the reaction Al(N(CH3)2)3I* → Al(N(CH3)2)2I* + N(CH3)2* on Al/Cu-terminated θ-CuAl2(101) by r²SCAN+rVV10//rev-vdW-DF2 (remark: the same calculation in rev-vdW-DF2 missed its lab check) → intrinsic activation energy of the surface step, from the adsorbed reactant 0.12 eV
bare β-Ga2O3(010), C atom (in C3H9Si; bonded to 3 H and Si; one of 3 alike) of the adsorbed product of the step SiMe3(NMe2) → SiMe3* + NMe2*, coverage 0.73 per nm² by r²SCAN ΔSCF on r²SCAN+rVV10 geometries (remark: not checked against measurements; the surface is metastable, as it has a lower form; the product may have lower forms) → C 1s core-level shift relative to C bonded to 3 H and one Si in gas-phase SiMe3(NMe2) 0.25 eV
AlN(0001), with NH2 on three in four of the top Al atoms and NH3 on the rest, then modified (NH2 replaced by F: 1.0 per nm²), recoil ejection of AlF from the surface, kick along the outward normal to the group AlF as a whole, which has 3 Al-N bonds to the surface and whose Al lies 2.52 Å below the highest atom, 1.00 nm² cell at 0 K, one trajectory after a recoil of 15.69 eV, the departing fragment being the kicked atoms with any ligands that hung on them, less any that have broken away by r²SCAN molecular dynamics (remark: may be off, as the trajectory didn't conserve energy well) → force pulling the departing fragment back at t = 90.61 fs 1.59 eV/Å, force pulling the departing fragment back at t = 175.72 fs -1.49 eV/Å, force pulling the departing fragment back at t = 211.72 fs -0.78 eV/Å, force pulling the departing fragment back at t = 236.56 fs 0.68 eV/Å, force pulling the departing fragment back at t = 265.68 fs 3.58 eV/Å
zinc-blende CdTe [F-43m], Ag on Cd's site next to Cl on Te's site, charge 0, atom: Te with 1 Ag at 2.71 Å and 3 Cd at 2.80 to 2.82 Å, 2.7 Å from the defect by r2SCAN meta-GGA → QTAIM atomic charge of Te in the ground state -0.53 e, Bader charge difference Δq of Te (defective minus pristine crystal) 0.07 e
ferroelectric orthorhombic hafnium(IV) oxide, W(Hf), net spin 1 μB at charge +1 and 2 μB at charge 0 by r2SCAN meta-GGA (remark: such energies were too low in their lab check) → classical (Franck-Condon) emission energy for radiative electron capture at charge +1 1.33 eV, E_abs for electron photoemission to the conduction band from q = 0 (vertical) 3.07 eV, vertical emission energy for recombination of a valence band hole with the defect in charge state 0 1.86 eV, vertical photoionisation energy for hole release from charge state +1 3.61 eV
Si0.5Ge0.5(100)-(2×1):H surface (one H per dimer atom), reaction Si-H* + Si2Cl6 → Si-Si(SiCl3)Cl2* + HCl (ligand exchange on a hydrogen-ended surface; SiCl3 = trichlorosilyl), 1.22 nm² cell by transition-state theory on HSE06-D3(BJ)//r²SCAN+rVV10 (remark: not checked against measurements; one random arrangement of the alloy) → lg(r/s⁻¹) per free surface site, gas → TS, 1 Torr, 100 °C -14.4, lg(r/s⁻¹) per free surface site, gas → TS, 1 Torr, 200 °C -11.2, lg(r/s⁻¹) per free surface site, gas → TS, 1 Torr, 300 °C -9.0, lg(r/s⁻¹) per free surface site, gas → TS, 1 Torr, 400 °C -7.5, log10 k_ads→TS (k in s⁻¹) at 100 °C -10.9, log10 k_ads→TS (k in s⁻¹) at 200 °C -5.8
corundum (aluminum(III) oxide), Ni(i), charge -1, spin 1/2, about C1 symmetry, nucleus: Al with 5 O at 1.79 to 2.15 Å and 1 Ni at 2.18 Å, 2.18 Å from the atom with the most spin by HSE06 hybrid DFT (remark: this charge is never the stable one; the isotropic part lacks core polarization) → isotropic hyperfine parameter a for ²⁷Al 117 MHz, ²⁷Al anisotropic hyperfine constant b (A∥ = a + 2b) 2.83 MHz
cubic yttrium sesquioxide, O(i)-Si(Y), in its lowest form at each charge by DD-r²SCAN (remark: not checked against measurements) → relaxation volume (charge state +1, electron reservoir at the VBM) -4.0 Å³, relaxation volume in charge state +1 with the Fermi level at the conduction band minimum 0.7 Å³, (dE_f/dε_∥)_min over orientations, (001) biaxial strain, tension positive, q = +1, EF = E_VBM 27 meV/%, (dE_f/dε_∥)_max over orientations, (001) biaxial strain, tension positive, q = +1, EF = E_VBM 52 meV/%, strain derivative of the defect formation energy for uniaxial stress along [110] (tensile strain positive), charge state +1, EF at the VBM, minimum over defect orientations -33 meV/%, strain coefficient of the formation energy (tension positive) for uniaxial loading along [110] with free lateral relaxation, most positive over orientations, charge +1, Fermi level at EV 63 meV/%
pristine In0.5Ga0.5As(110), Br atom (bonded to In of the surface) of reacted HBr (split into Br (on In) and H (on As)), coverage 0.69 per nm² by r²SCAN on r²SCAN+rVV10 geometries (remark: the alloy is an ordered stand-in; other products may be lower) → Q_Bader of Br (ground state) -0.61 e, QTAIM charge of Br in the presence of the core hole, including the hole's charge 0.07 e, Bader electrons gained by the adsorbate upon core-hole creation (overestimates the charge transfer) 0.32
α-cristobalite SiO2(101) with 4.9 Q³ silanols/nm², C atom (in C3H9O3Si; bonded to 3 H and Si; one of 2 alike) of the adsorbed product of the step O-SiMe3* + O3 → O-SiMe2(OOOMe)* (earlier: SiMe3(NMe2) binds at O-H and loses NMe2 as HNMe2), coverage 0.61 per nm² by r²SCAN ΔSCF on r²SCAN+rVV10 geometries (remark: not checked against measurements; the product may have lower forms) → C 1s core-level shift relative to C bonded to 3 H and one Si in gas-phase SiMe3(NMe2) 0.19 eV
amorphous indium gallium oxide with an atomic In:Ga ratio of 3:1, O atom (bonded to 4 In at 2.09 to 2.34 Å), defect-free, quenched sample 6 by HSE06 on r²SCAN geometries (remark: such values missed their lab check; a learned potential made the glass) → nuclear quadrupole coupling constant C_Q of ¹⁷O 3.00 MHz
Ta2O5 (amorphous), reaction Ta-O + HBr → Ta-Br + H-O of one molecule with one Ta-O bond, at the bond with the lowest transition state found by PBE0-D3(BJ) on r²SCAN+rVV10 geometries (remark: barely checked against measurements; a learned potential made the glass; probably about 0.2 eV too low, to judge by coupled cluster on molecules; the search is unsure in glasses with a metal; the molecule may have easier ways to react; the attacked bond doesn't fully break) → energy barrier relative to the most stable pre-reaction complex at the bond 0.25 eV